Computed values

* 4H-SiC (space group P63mc), B on Si's site next to interstitial F, 4H polytype, charge -1, spin 1/2, on the quasi-cubic site of Si, about C1 symmetry, nucleus: Si with 4 C at 1.83 to 1.89 Å, 4.29 Å from the atom with the most spin: HSE06 hybrid DFT (remark: this charge is never the stable one; the isotropic part lacks core polarization) ²⁹Si A-tensor principal component of least magnitude -25.5 MHz, intermediate-magnitude principal value of the ²⁹Si hyperfine tensor -25.7 MHz, ²⁹Si principal hyperfine coupling constant of largest magnitude -34.8 MHz
* the reaction Si3H8* → SiH3SiH2* + SiH3* on Si-terminated NbSi2(10-12) precovered with 7.8 CH3 per nm², 1.53 nm² cell: harmonic transition-state theory on rev-vdW-DF2 (remark: this method missed its lab check on clean surfaces' barriers; the surface itself rearranges; the layer rearranges into a higher form than its reference, and a lower one may exist; the saddle has no imaginary mode on a rigid slab; may include a further rebuilding of the surface; further bonds break past the saddle) log10(k<sub>rev</sub>/s⁻¹) at 300 °C, per site at unit coverages -1.1
* nitrided SiO2 on 4H-SiC(11-20), C on Si's site (charge 0; 6.8 Å into the 4H-SiC from the interface; nearest its centre are C at 0.0 Å, C at 1.6 Å and C at 1.6 Å) in a stack: PBEsol on HSE06 geometries (remark: atoms' shifts narrowly missed their lab check; one small model of the interface) initial-state ΔBE(C 1s) due to the defect (avg. of 2 atoms, 1.6 Å from defect center) 0.75 eV, initial-state ΔBE(C 1s) due to the defect (avg. of 2 atoms, 1.7 Å from defect center) 0.73 eV, initial-state ΔBE(Si 2p) due to the defect (avg. of 12 atoms, 3.0 Å from defect center) 0.00 eV
* Zn-doped AlAs (F-43m, 6.8×10²⁰ cm⁻³, 3.12% of Al sites substituted), periodic charge-neutral doping, pristine r2SCAN lattice constants, SOC not included: HSE06 on r2SCAN geometries (remark: not checked against measurements) VBM energy of the doped crystal relative to the pristine VBM, after alignment at the host cores 0.126 eV, valence-band-edge spectral weight after doping 94 %, Zn contribution to the valence band maximum 2.7 %, conduction-band shift ΔE<sub>c</sub> relative to the undoped crystal, aligned at the host cores 0.063 eV, Bloch character retained by the conduction band edge 99 %, projection of the CBM state onto Zn 1.1 %
* β-Si3N4 (space group P63/m), Al on Si's site next to Al on Si's site, in its lowest form at each charge: DD-r2SCAN (remark: the pair may not be bound; not checked against measurements) defect relaxation volume in charge state -2 at E<sub>F</sub> = E<sub>VBM</sub> 9.5 Å^3, Ω<sub>rel</sub> for q = -2 with E<sub>F</sub> at the conduction-band minimum 5.0 Å^3, gradient of formation energy against tensile biaxial strain, (001) plane, charge -2, p-type limit (E<sub>F</sub> at VBM) -199 meV/%, rate of change of the formation energy with uniaxial-stress tensile strain along [100], q = -2, Fermi energy at the valence band edge, lowest value over orientations -74 meV/%, maximum strain derivative of the defect formation energy over orientations, uniaxial tension along [100], charge state -2, Fermi level at the VBM -43 meV/%
* the reaction AlH2(CH3)* → AlH(CH3)* + H* on Al/Ru-terminated RuAl(110): rev-vdW-DF2 Al–H distance in the transition state, breaking bond 2.44 Å, modulus of the imaginary harmonic frequency of the transition structure on a rigid slab 368 cm⁻¹, net Bader charge of the adsorbate at the transition state 0.65 e, ZPE correction to E<sub>a</sub>,fwd -0.04 eV
* inverse spinel SnZn<sub>2</sub>O<sub>4</sub> (space group P4<sub>1</sub>22), As substituting for Zn, substitutional site 4a, coordination number 6 with O ligands, mean bond length at the site 2.13 Å: DD-RSH-CAM (remark: this charge state isn't settled) nearest-neighbor As-O distance (charge state +3) 1.81 Å, magnitude of the As displacement from its lattice site for defect charge +3 0.09 Å, nearest-neighbor As-O distance (charge state +1) 1.82 Å, magnitude of the As displacement from its lattice site for defect charge +1 0.10 Å
* pristine Ge(001)(2×1), band of the rock of GeH3 bonded to Ge (2 modes per cell) at the reacting site after the step GeH4(g) → GeH3* + H* (at the two atoms of one dimer (bare Ge and bare Ge)), cell area 2.6 nm²: DFT (PBEsol) (remark: not checked against measurements; the product may have lower forms) integrated IR absorption intensity per cell, polarised along the surface normal 0.5 km/mol
* amorphous In-Ga-Zn oxide (In:Ga:Zn = 2:1:3), O atom (bonded to 2 In and 2 Zn; 3.61 Å from the defect) at interstitial H (charge -1; as a hydroxyl; nearest metals Zn at 2.6 Å, Zn at 2.6 Å, In at 2.6 Å, In at 2.8 Å and In at 2.8 Å): r2SCAN meta-GGA (remark: such values missed their lab check; a learned potential made the glass; it may ionize in a larger cell; metals trap two of the electrons, and in HSE06 such forms are almost never as stable as charge +1; includes a lasting rearrangement of the glass) ¹⁷O quadrupole coupling constant (C_Q) -3.00 MHz, EFG asymmetry parameter η 0.54
* Al<sub>7</sub>BN<sub>8</sub> (space group Cm), Re substituting for Al, alloy with ordered site occupancy, 4b crystallographic site with 4 adjacent nitrogen atoms, 1.90 Å away on average: DD-RSH-CAM nearest-neighbor Re-N distance (charge state -2) 2.05 Å, magnitude of the Re displacement from its lattice site for defect charge -2 0.46 Å, nearest-neighbor Re-N distance (charge state -3) 2.06 Å, magnitude of the Re displacement from its lattice site for defect charge -3 0.49 Å
* amorphous phase of MgAl<sub>2</sub>O<sub>4</sub>, one He atom, min.-energy site, 1 cell, d(center–nearest atom) = 2.67 Å in pristine glass, min. contact d(He···O) = 2.69 Å: r2SCAN on r2SCAN+rVV10 geometries (remark: not checked against measurements; a learned potential made the glass) incorporation energy relative to the isolated gas species (negative if bound) 0.09 eV
* Si<sub>0.5</sub>Ge<sub>0.5</sub>(100), with OH on each dimer's Si and H on its Ge, on alternate sides of the row, band of the antisymmetric C-H stretch of CH3 bonded to Si (6 modes per cell) at the reacting site after the step O-H* + SiMe3(NMe2) → O-SiMe3* + HNMe2, cell area 1.2 nm²: rev-vdW-DF2 (remark: one random arrangement of the alloy; the product may have lower forms) average length of the bonds undergoing the stretching vibration 1.103 Å
* amorphous In-Ga-O with In:Ga = 1:5, O atom (bonded to 3 In and 1 Ga; 3.13 Å from the defect) at an O vacancy holding two H (charge +2; as one H on metal and a hydroxyl; the missing O was bonded to 1 In and 2 Ga; nearest metals Ga at 1.8 Å, Ga at 1.9 Å, In at 2.3 Å, Ga at 3.1 Å and Ga at 3.3 Å): r2SCAN meta-GGA (remark: such values missed their lab check; a learned potential made the glass) ¹⁷O quadrupole coupling constant (C_Q) 2.47 MHz, EFG asymmetry parameter η 0.71
* the gas-phase dissociative ionization e⁻ + Ta(NtBu)F → Ta(NtBu) + F⁺ + 2 e⁻: CCSD(T)//ωB97X-D3(BJ) (remark: not checked against measurements) 0 K thermochemical threshold energy 23.42 eV
* free-standing 2H-MoS<sub>2</sub> monolayer with an adsorbed Zn atom: rev-vdW-DF2 (remark: such values missed their lab check) (0/+) donor level above the valence band -0.11 eV, (0/+) donor level below the conduction band 1.84 eV, defect level ε(+1/0) with respect to the vacuum level -6.27 eV
* EtSH adsorbed on α-cristobalite SiO2(101) with 4.9 OCH3 per nm², intact molecule, surface coverage 0.61 nm^-2: r2SCAN+rVV10 (remark: not checked against measurements; distant slab atoms move, so it may depend on the cell's size; at best metastable, as a reacted form is lower in r2SCAN+rVV10) electronic adsorption energy ΔE<sub>ads</sub>, exothermic negative -0.44 eV